displacement of one H<sub>2</sub>O from [Zn(H<sub>2</sub>O)<sub>6</sub>]²⁺(aq) by NO<sub>3</sub>⁻(aq) to form [Zn(NO<sub>3</sub>)(H<sub>2</sub>O)<sub>5</sub>]⁺(aq), ligand, in any protonation state: nitrate by ωB97M-V/SMD//B3LYP-D4 with 12 explicit outer waters plus a DLPNO-CCSD(T) correction found without them (remark: the same calculation in ωB97M-V/SMD missed its lab check; the method's mean absolute error on like measurements is 2.3 log units) -> log stability constant (log₁₀ K) at 25 °C 1.0
the aqueous equilibrium [MoF4(H2O)2]⁻ + F⁻ ⇌ [MoF5(H2O)]²⁻ + H2O by PBE0-D3(BJ)/SMD//B3LYP-D4 with 12 explicit outer waters (remark: the same calculation in ωB97M-V/SMD missed its lab check; the method's mean absolute error on like measurements is 2.2 log units) -> log stability constant (log₁₀ K) at 25 °C -2.6
[Ru(H<sub>2</sub>O)<sub>6</sub>]^3+ + H<sub>2</sub>PO<sub>4</sub>^- <=> [Ru(H<sub>2</sub>PO<sub>4</sub>)(H<sub>2</sub>O)<sub>5</sub>]^2+ + H<sub>2</sub>O (aqueous), ligand, in any protonation state: phosphate by ωB97M-V/SMD//B3LYP-D4 with 12 explicit outer waters (remark: this method missed its lab check; the method's mean absolute error on like measurements is 1.8 log units) -> log stability constant (log₁₀ K) at 25 °C 3.1, standard reaction free energy ΔG° at 25 °C -17.4 kJ mol⁻¹
the aqueous equilibrium [Cu(C2H8N2)(H2O)]⁺ + C2H8N2 ⇌ [Cu(C2H8N2)2]⁺ + H2O, ligand, in any protonation state: ethylenediamine by r2SCAN-D4/SMD//B3LYP-D4 with no outer waters (remark: the same calculation in ωB97M-V/SMD missed its lab check; the method's mean absolute error on like measurements is 8.8 log units) -> log stability constant (log₁₀ K) at 25 °C 8.4
aqueous equilibrium [CeF6]²⁻ + F⁻ ⇌ [CeF7]³⁻ by r2SCAN-D4/SMD//B3LYP-D4 with 12 explicit outer waters (remark: the same calculation in ωB97M-V/SMD missed its lab check; the method's mean absolute error on like measurements is 1.9 log units) -> log stability constant (log₁₀ K) at 25 °C 0.6
the aqueous equilibrium [YF4(H2O)3]⁻ + F⁻ ⇌ [YF5(H2O)]²⁻ + 2 H2O by LC-ωPBE-D3(BJ)/SMD//B3LYP-D4 with no outer waters (remark: the same calculation in ωB97M-V/SMD missed its lab check; the method's mean absolute error on like measurements is 8.8 log units) -> log stability constant (log₁₀ K) at 25 °C 13.4
replacement of H<sub>2</sub>O by Cl⁻ in aqueous [CrCl<sub>5</sub>(H<sub>2</sub>O)]²⁻ to form [CrCl<sub>6</sub>]³⁻ by r2SCAN-D4/SMD//B3LYP-D4 with no outer waters (remark: the same calculation in ωB97M-V/SMD missed its lab check; the method's mean absolute error on like measurements is 8.8 log units) -> log stability constant (log₁₀ K) at 25 °C -4.6
complexation reaction [Ga(H<sub>2</sub>O)<sub>6</sub>]³⁺ + C<sub>3</sub>H<sub>5</sub>NO<sub>2</sub>S²⁻ = [Ga(C<sub>3</sub>H<sub>5</sub>NO<sub>2</sub>S)(H<sub>2</sub>O)<sub>3</sub>]⁺ + 3 H<sub>2</sub>O in water, ligand, in any protonation state: L-cysteinate by ωB97M-V/SMD//B3LYP-D4 with no outer waters (remark: this method missed its lab check; the method's mean absolute error on like measurements is 8.1 log units) -> log stability constant (log₁₀ K) at 25 °C 41.2, standard reaction free energy ΔG° at 25 °C -235.2 kJ mol⁻¹
anation of [ZrCl<sub>3</sub>(H<sub>2</sub>O)<sub>4</sub>]⁺ by Cl⁻ to form [ZrCl<sub>4</sub>(H<sub>2</sub>O)<sub>2</sub>] + 2 H<sub>2</sub>O in aqueous medium by ωB97M-V/SMD//B3LYP-D4 with no outer waters (remark: this method missed its lab check; the method's mean absolute error on like measurements is 8.1 log units) -> log stability constant (log₁₀ K) at 25 °C 8.4, standard reaction free energy ΔG° at 25 °C -47.7 kJ mol⁻¹
ligand exchange [Fe(H<sub>2</sub>O)<sub>6</sub>]²⁺ + C<sub>5</sub>H<sub>7</sub>O<sub>2</sub>⁻ ⇄ [Fe(C<sub>5</sub>H<sub>7</sub>O<sub>2</sub>)(H<sub>2</sub>O)<sub>4</sub>]⁺ + 2 H<sub>2</sub>O in aqueous medium, ligand, in any protonation state: acetylacetonate by LC-ωPBE-D3(BJ)/SMD//B3LYP-D4 with no outer waters (remark: the same calculation in ωB97M-V/SMD missed its lab check; the method's mean absolute error on like measurements is 8.8 log units) -> log stability constant (log₁₀ K) at 25 °C 15.6
aqueous equilibrium [Ce(H2O)8]³⁺ + C10H12N2O8⁴⁻ ⇌ [Ce(C10H12N2O8)(H2O)2]⁻ + 6 H2O, ligand, in any protonation state: ethylenediaminetetraacetate by PBE0-D3(BJ)/SMD//B3LYP-D4 with no outer waters (remark: the same calculation in ωB97M-V/SMD missed its lab check; the method's mean absolute error on like measurements is 8.8 log units) -> log stability constant (log₁₀ K) at 25 °C 44.7
the aqueous equilibrium [Co(CH2N5)(H2O)5]⁺ + CH2N5⁻ ⇌ [Co(CH2N5)2(H2O)4] + H2O, ligand, in any protonation state: 5-aminotetrazolate by ωB97M-V/SMD//B3LYP-D4 with no outer waters (remark: this method missed its lab check; the method's mean absolute error on like measurements is 8.1 log units) -> log stability constant (log₁₀ K) at 25 °C 4.5, standard reaction free energy ΔG° at 25 °C -25.5 kJ mol⁻¹
complexation equilibrium [InF<sub>4</sub>(H<sub>2</sub>O)<sub>2</sub>]⁻(aq) + F⁻(aq) ⇌ [InF<sub>5</sub>(H<sub>2</sub>O)]²⁻(aq) + H<sub>2</sub>O by ωB97M-V/SMD//B3LYP-D4 with no outer waters (remark: this method missed its lab check; the method's mean absolute error on like measurements is 8.1 log units) -> log stability constant (log₁₀ K) at 25 °C 10.6, standard reaction free energy ΔG° at 25 °C -60.6 kJ mol⁻¹
aqueous ligand exchange [FeF(H<sub>2</sub>O)<sub>5</sub>]²⁺ + F⁻ → [FeF<sub>2</sub>(H<sub>2</sub>O)<sub>4</sub>]⁺ + H<sub>2</sub>O by ωB97M-V/SMD//B3LYP-D4 with no outer waters (remark: this method missed its lab check; the method's mean absolute error on like measurements is 8.1 log units) -> log stability constant (log₁₀ K) at 25 °C 22.6, standard reaction free energy ΔG° at 25 °C -129.2 kJ mol⁻¹
complexation reaction [Al(H<sub>2</sub>O)<sub>6</sub>]³⁺ + C<sub>3</sub>H<sub>2</sub>O<sub>4</sub>²⁻ = [Al(C<sub>3</sub>H<sub>2</sub>O<sub>4</sub>)(H<sub>2</sub>O)<sub>4</sub>]⁺ + 2 H<sub>2</sub>O in water, ligand, in any protonation state: malonate by r2SCAN-D4/SMD//B3LYP-D4 with no outer waters (remark: the same calculation in ωB97M-V/SMD missed its lab check; the method's mean absolute error on like measurements is 8.8 log units) -> log stability constant (log₁₀ K) at 25 °C 25.3
the aqueous equilibrium [InF3(H2O)4] + F⁻ ⇌ [InF4(H2O)2]⁻ + 2 H2O by ωB97M-V/SMD//B3LYP-D4 with no outer waters (remark: this method missed its lab check; the method's mean absolute error on like measurements is 8.1 log units) -> log stability constant (log₁₀ K) at 25 °C 17.3, standard reaction free energy ΔG° at 25 °C -99.0 kJ mol⁻¹
[Fe(H<sub>2</sub>O)<sub>6</sub>]^3+ + HS^- <=> [Fe(HS)(H<sub>2</sub>O)<sub>5</sub>]^2+ + H<sub>2</sub>O (aqueous), ligand, in any protonation state: sulfide by PBE0-D3(BJ)/SMD//B3LYP-D4 with 12 explicit outer waters (remark: the same calculation in ωB97M-V/SMD missed its lab check; the method's mean absolute error on like measurements is 2.2 log units) -> log stability constant (log₁₀ K) at 25 °C 6.5
complexation reaction [La(H<sub>2</sub>O)<sub>9</sub>]³⁺ + C<sub>2</sub>O<sub>4</sub>²⁻ = [La(C<sub>2</sub>O<sub>4</sub>)(H<sub>2</sub>O)<sub>7</sub>]⁺ + 2 H<sub>2</sub>O in water, ligand, in any protonation state: oxalate by ωB97M-V/SMD//B3LYP-D4 with no outer waters (remark: this method missed its lab check; the method's mean absolute error on like measurements is 8.1 log units) -> log stability constant (log₁₀ K) at 25 °C 12.5, standard reaction free energy ΔG° at 25 °C -71.4 kJ mol⁻¹
formation of [Co(C<sub>2</sub>H<sub>8</sub>N<sub>2</sub>)(H<sub>2</sub>O)<sub>4</sub>]²⁺ from [Co(H<sub>2</sub>O)<sub>6</sub>]²⁺ and C<sub>2</sub>H<sub>8</sub>N<sub>2</sub> with release of 2 H<sub>2</sub>O in aqueous solution, ligand, in any protonation state: ethylenediamine by r2SCAN-D4/SMD//B3LYP-D4 with no outer waters (remark: the same calculation in ωB97M-V/SMD missed its lab check; the method's mean absolute error on like measurements is 8.8 log units) -> log stability constant (log₁₀ K) at 25 °C 12.1
displacement of one H<sub>2</sub>O from [Cu(H<sub>2</sub>O)<sub>6</sub>]²⁺(aq) by C<sub>7</sub>H<sub>5</sub>N<sub>2</sub>⁻(aq) to form [Cu(C<sub>7</sub>H<sub>6</sub>N<sub>2</sub>)(OH)(H<sub>2</sub>O)<sub>4</sub>]⁺(aq), ligand, in any protonation state: benzimidazole by ωB97M-V/C-PCM//B3LYP-D4 with no outer waters (remark: the same calculation in ωB97M-V/SMD missed its lab check) -> log stability constant (log₁₀ K) at 25 °C 18.2
[Cr(H<sub>2</sub>O)<sub>6</sub>]^3+ + H<sub>3</sub>SiO<sub>4</sub>^- <=> [Cr(H<sub>3</sub>SiO<sub>4</sub>)(H<sub>2</sub>O)<sub>5</sub>]^2+ + H<sub>2</sub>O (aqueous), ligand, in any protonation state: silicate by ωB97M-V/C-PCM//B3LYP-D4 with no outer waters (remark: the same calculation in ωB97M-V/SMD missed its lab check) -> log stability constant (log₁₀ K) at 25 °C 31.7
reaction [Pb(H<sub>2</sub>O)<sub>6</sub>]²⁺ + HPO<sub>4</sub>²⁻ ⇌ [Pb(HPO<sub>4</sub>)(H<sub>2</sub>O)<sub>3</sub>] + 3 H<sub>2</sub>O in aqueous solution, ligand, in any protonation state: phosphate by ωB97M-V/SMD//B3LYP-D4 with 12 explicit outer waters (remark: this method missed its lab check; the method's mean absolute error on like measurements is 1.8 log units) -> log stability constant (log₁₀ K) at 25 °C 4.6, standard reaction free energy ΔG° at 25 °C -26.4 kJ mol⁻¹
equilibrium [SbF<sub>3</sub>(H<sub>2</sub>O)<sub>2</sub>](aq) + F⁻(aq) ⇌ [SbF<sub>4</sub>(H<sub>2</sub>O)]⁻(aq) + H<sub>2</sub>O by PBE0-D3(BJ)/SMD//B3LYP-D4 with no outer waters (remark: the same calculation in ωB97M-V/SMD missed its lab check; the method's mean absolute error on like measurements is 8.8 log units) -> log stability constant (log₁₀ K) at 25 °C 13.4
the aqueous equilibrium [Fe(H2O)6]³⁺ + C6H4O2²⁻ ⇌ [Fe(C6H4O2)(H2O)4]⁺ + 2 H2O, ligand, in any protonation state: catecholate by r2SCAN-D4/SMD//B3LYP-D4 with 12 explicit outer waters (remark: the same calculation in ωB97M-V/SMD missed its lab check; the method's mean absolute error on like measurements is 1.9 log units; a ligand is largely a radical, so the oxidation state is only formal) -> log stability constant (log₁₀ K) at 25 °C 24.4